* K3CaPu2O6 (space group C2/m, monoclinic): r2SCAN meta-GGA distance between the nearest plutonium and oxygen atoms 2.31 Å, distance between the nearest calcium and oxygen atoms 2.40 Å, distance between the nearest potassium and oxygen atoms 2.75 Å
* SrIrAl (space group Pbcm, orthorhombic): r2SCAN meta-GGA distance between the nearest iridium and aluminum atoms 2.49 Å, distance between the nearest strontium and iridium atoms 3.11 Å
* MnNbPdSe4 (space group Cm, monoclinic): r2SCAN meta-GGA distance between the nearest niobium and selenium atoms 2.50 Å, distance between the nearest palladium and selenium atoms 2.54 Å, distance between the nearest manganese and selenium atoms 2.62 Å
* NaLiSnSe2 (space group C2/m): r2SCAN+rVV10 distance between the nearest lithium and selenium atoms 2.49 Å, distance between the nearest tin and selenium atoms 2.69 Å, distance between the nearest sodium and selenium atoms 2.85 Å
* C12H11CdCl2N5O3 (space group P-1, triclinic): r2SCAN+rVV10 distance between the nearest nitrogen and hydrogen atoms 1.02 Å, distance between the nearest carbon and hydrogen atoms 1.08 Å, distance between the nearest carbon and oxygen atoms 1.22 Å, distance between the nearest oxygen and nitrogen atoms 1.23 Å, distance between the nearest carbon and nitrogen atoms 1.29 Å, distance between the nearest cadmium and nitrogen atoms 2.31 Å
* Fe9Ti7O24 (space group P1, triclinic): r2SCAN+U distance between the nearest titanium and oxygen atoms 1.86 Å, distance between the nearest iron and oxygen atoms 1.94 Å
* Gd2BiAuO6 (space group P-1, triclinic): r2SCAN meta-GGA distance between the nearest gold and oxygen atoms 2.00 Å, distance between the nearest gadolinium and oxygen atoms 2.25 Å, distance between the nearest bismuth and oxygen atoms 2.37 Å
* SrSnSeS (space group Pmm2, orthorhombic): r2SCAN+rVV10 distance between the nearest tin and sulfur atoms 2.72 Å, distance between the nearest tin and selenium atoms 3.00 Å, distance between the nearest strontium and sulfur atoms 3.02 Å
* LaZnAs2 (space group P4/nmm, tetragonal): r2SCAN meta-GGA distance between the nearest zinc and arsenic atoms 2.58 Å, distance between nearest arsenic atoms 2.94 Å, distance between the nearest lanthanum and arsenic atoms 3.05 Å
* SrTmSi4N7 (space group P63mc, hexagonal): r2SCAN meta-GGA distance between the nearest silicon and nitrogen atoms 1.70 Å, distance between the nearest thulium and nitrogen atoms 2.27 Å, distance between the nearest strontium and nitrogen atoms 2.93 Å
* Cs3AuPb4 (space group Pmmn): r2SCAN meta-GGA distance between the nearest gold and lead atoms 2.92 Å, distance between the nearest cesium and gold atoms 3.69 Å
* antiperovskite Nd3SnN: r2SCAN+rVV10 distance between the nearest neodymium and nitrogen atoms 2.49 Å, distance between the nearest neodymium and tin atoms 3.52 Å
* MnCo4Zn (space group C2/m, monoclinic): r2SCAN meta-GGA distance between nearest cobalt atoms 2.36 Å, distance between the nearest cobalt and zinc atoms 2.53 Å, distance between the nearest manganese and cobalt atoms 2.53 Å
* Hf3Si2 (space group P4/mbm, tetragonal): r2SCAN meta-GGA distance between nearest silicon atoms 2.45 Å, distance between the nearest hafnium and silicon atoms 2.72 Å
* PbPtTeO6 (space group P-31c, trigonal): r2SCAN meta-GGA distance between the nearest tellurium and oxygen atoms 1.95 Å, distance between the nearest platinum and oxygen atoms 2.02 Å, distance between the nearest lead and oxygen atoms 2.54 Å
* La2Co2Sn (space group Cmmm, orthorhombic): r2SCAN meta-GGA distance between nearest cobalt atoms 2.26 Å, distance between the nearest cobalt and tin atoms 2.98 Å, distance between the nearest lanthanum and cobalt atoms 3.10 Å
* Rb4Pu3HfS8 (space group R-3m, rhombohedral): r2SCAN+rVV10 distance between the nearest hafnium and sulfur atoms 2.60 Å, distance between the nearest plutonium and sulfur atoms 2.80 Å, distance between the nearest rubidium and sulfur atoms 3.26 Å
* Ba2PdCuP2 (space group P-6m2, hexagonal): r2SCAN meta-GGA distance between the nearest copper and phosphorus atoms 2.43 Å, distance between the nearest palladium and phosphorus atoms 2.43 Å, distance between the nearest barium and palladium atoms 3.37 Å
* CoIr5 (space group Cmmm): r2SCAN meta-GGA distance between the nearest cobalt and iridium atoms 2.66 Å, distance between nearest iridium atoms 2.67 Å
* Ba3AgO (space group C2/m): r2SCAN+rVV10 distance between the nearest barium and oxygen atoms 2.50 Å, distance between the nearest barium and silver atoms 3.36 Å
* TaNb2Ir3 (space group P4/mmm, tetragonal): r2SCAN meta-GGA distance between the nearest tantalum and iridium atoms 2.78 Å, distance between the nearest niobium and iridium atoms 2.80 Å
* Ba2Zn15Al2 (space group R-3m, rhombohedral): r2SCAN meta-GGA distance between nearest aluminum atoms 2.63 Å, distance between nearest zinc atoms 2.63 Å, distance between the nearest barium and aluminum atoms 3.27 Å
* Y3AgC (space group Pnma): r2SCAN meta-GGA distance between the nearest yttrium and carbon atoms 2.41 Å, distance between the nearest yttrium and silver atoms 3.03 Å
* Cs2SrCo3F12 (space group C2/m): r2SCAN+U distance between the nearest cobalt and fluorine atoms 1.85 Å, distance between the nearest strontium and fluorine atoms 2.35 Å, distance between the nearest cesium and fluorine atoms 2.99 Å